DFT results

formula; symmetry; method; result
NaCaHgF6; P42nm; r2SCAN; "computed direct band gap 0.37 eV; computed E_g (with SOC) 0.38 eV"
NaCoZrSe3; P21/m; HSE06; computed direct band gap 1.12 eV
SnUF6; P2/c; HSE06; computed direct band gap 3.38 eV
NiK2S2; Immm; HSE06; "computed direct band gap 3.05 eV; computed E_g (with SOC) 2.59 eV"
TiK2O2Se; C2/c; r2SCAN; computed direct band gap 2.62 eV
AmRbS4; P4/nbm; HSE06; computed direct band gap 1.48 eV
ZrLiCsCl6; P-31c; HSE06; "computed direct band gap 5.12 eV; computed E_g (with SOC) 5.11 eV"
Tl2RbBr3; Immm; HSE06; "computed direct band gap 3.66 eV; computed E_g (with SOC) 3.36 eV; computed minimum vertical band gap in the presence of SOC 3.36 eV"